Simulation summary

Task: estimate the r²SCAN result for an In atom (bonded to 5 O; 3.04 Å from the defect) at interstitial H (charge +1; as a hydroxyl; nearest metals Ga at 2.4 Å, In at 2.5 Å, In at 2.7 Å, In at 2.9 Å and In at 3.0 Å) in InGaZnO$_{4}$ (amorphous) (remark: such values missed their lab check, which had only other elements; a learned potential made the glass; the sign means little, as η is near 1).
Answer: indium-115 quadrupolar coupling C_Q -160 MHz and electric field gradient asymmetry parameter 0.99